First-principles data

## NiSb2O4 (space group P42/mbc)
r2SCAN+U results
total magnetic moment per atom: 0.0 μ_B/atom

## tetragonal Mo₅Si₃
DFT (r2SCAN) results
total magnetic moment per atom: 0.0 μ_B/atom

## Ruddlesden-Popper Cr₂Sr₃O₇
DFT (r2SCAN) results
total magnetic moment per atom: 0.0 μ_B/atom

## BeCaTe₂ (space group Fdd2)
DFT (r2SCAN) results
total magnetic moment per atom: 0.0 μ_B/atom

## ThYN₂ (space group R3̄m)
DFT (r2SCAN) results
total magnetic moment per atom: 0.0 μ_B/atom

## Y₃Se₃S (space group I4₁32)
DFT (r2SCAN) results
total magnetic moment per atom: 0.0 μ_B/atom

## ordered CdTe₀.₈₇₅S₀.₁₂₅ (space group P4̄2m)
r2SCAN+rVV10 results
total magnetic moment per atom: 0.0 μ_B/atom

## MnFe4Ga (space group P3m1)
DFT (r2SCAN) results
total magnetic moment per atom: 2.1 μ_B/atom

## PtIr₂Sc₄ (space group R3̄m)
DFT (r2SCAN) results
total magnetic moment per atom: 0.0 μ_B/atom

## PbCu2SiS4 (space group P3221)
DFT (r2SCAN) results
total magnetic moment per atom: 0.0 μ_B/atom

## Au₃Rh₂Y₃ (space group P6̄2m)
DFT (r2SCAN) results
total magnetic moment per atom: 0.0 μ_B/atom

## Cd₂CuBO₄ (space group I4̄2m)
hybrid DFT (HSE06) results
total magnetic moment per atom: 0.0 μ_B/atom

## Mn₆Si₂B (space group P6̄2m)
DFT (r2SCAN) results
total magnetic moment per atom: 1.4 μ_B/atom

## ordered SnTe₀.₈₇₅S₀.₁₂₅ (space group R3m)
r2SCAN+rVV10 results
total magnetic moment per atom: 0.0 μ_B/atom

## TiSrTeO₆ (space group P312)
hybrid DFT (HSE06) results
total magnetic moment per atom: 0.0 μ_B/atom

## Hf4Se (space group I-42d)
DFT (r2SCAN) results
total magnetic moment per atom: 0.0 μ_B/atom

## FeCaF₅ (space group P2₁/c)
r2SCAN+U results
total magnetic moment per atom: 0.0 μ_B/atom

## Ti5Mo3 (space group Pmm2)
r2SCAN+rVV10 results
total magnetic moment per atom: 0.0 μ_B/atom

## ZnAg₂SiSe₂S₂ (space group C2)
hybrid DFT (HSE06) results
total magnetic moment per atom: 0.0 μ_B/atom

## RuLiF₆ (space group R3̄)
DFT (r2SCAN) results
total magnetic moment per atom: 0.0 μ_B/atom

## WSrN₃ (space group C2/m)
DFT (r2SCAN) results
total magnetic moment per atom: 0.0 μ_B/atom

## Sc₃Sb₂Se (space group C2/m)
r2SCAN+rVV10 results
total magnetic moment per atom: 0.0 μ_B/atom

## Na3WN3 (space group Cc)
HSE06+D3 results
total magnetic moment per atom: 0.0 μ_B/atom

## NiAs-type CrSb (space group P6₃/mmc)
DFT (r2SCAN) results
total magnetic moment per atom: 0.0 μ_B/atom

## PdBa₂ (space group Pnma)
DFT-PBEsol results
total magnetic moment per atom: 0.0 μ_B/atom

## NiSrTeO₆ (space group P312)
r2SCAN+rVV10 results
total magnetic moment per atom: 0.0 μ_B/atom

## ordered ZnTe₀.₇₅S₀.₂₅ (space group Pmn2₁)
DFT (r2SCAN) results
total magnetic moment per atom: 0.0 μ_B/atom

## Co₂Sc₃Si₃ (space group Cmcm)
DFT (r2SCAN) results
remark: the magnetic order is undecided
total magnetic moment per atom: 0.0 μ_B/atom

## AlNaSe₂ (space group I4/mcm)
B3LYP results
total magnetic moment per atom: 0.0 μ_B/atom

## ottemannite Sn₂S₃
r2SCAN+rVV10 results
total magnetic moment per atom: 0.0 μ_B/atom

## HgGeS (space group P2₁/m)
r2SCAN+rVV10 results
total magnetic moment per atom: 0.0 μ_B/atom

## matlockite-type BiOI
rev-vdW-DF2 results
total magnetic moment per atom: 0.0 μ_B/atom